Formula	Theory	Remark	Result
zinc-blende AlSb(110) on a monoclinic Bi2In4S9(001) substrate	r²SCAN+rVV10	-	separation work 0.783 J/m^2; minimum interfacial distance 2.24 angstrom; interfacial dipole energy -0.313 eV
orthorhombic BaPd(010)/cubic CdTe(110) stack	r²SCAN+rVV10 with HSE06 band edges	this method failed a lab check: a barrier's change between two metals on one substrate	n-SBH 0.231 eV; p-SBH 1.06 eV
trigonal La2O3(0001) grown on cubic PbSe(111)	r²SCAN+rVV10 with HSE06 band edges	-	valence-band edge of La2O3 above that of PbSe -3.01 eV; conduction-band edge of La2O3 above that of PbSe 1.95 eV
cubic ScSe(100) on a cubic TiNiSn(100) substrate	r²SCAN+rVV10	this method failed a lab check: work of separation	separation work 1.44 J/m^2